Simulation summary

Formula  Symmetry  System  Theory  Remark  Result
HgZrCO  P3m1  -  mBJ  -  electron effective mass 0.49 electron masses
tetragonal Cd3Hg2S5  I-4m2  -  LDA  -  volume 24 Å³ per atom
WMoSe2Te2  P3m1  -1% biaxial strain in the (0001) plane  PBE+D3(BJ)  -  hole mass (harmonic mean over directions) 1.136 m_e; energy relative to the unstrained cell 2.808 meV/atom; mean in-plane stress, positive in tension -1.970 GPa
Ag2In2SSe3  C2  -  MACE-MPA-0 (machine-learned potential)  without LO-TO splitting  highest zone-center phonon 280 cm⁻¹